Simulation summary

We ran r2SCAN on KNa2Cu2AgP2 (space group #12) and found that its high-frequency dielectric constant ε_∞ (r2SCAN) is 9.59.
We ran r2SCAN on scheelite-type RbReO4 and found that its high-frequency dielectric constant ε_∞ (r2SCAN) is 2.57.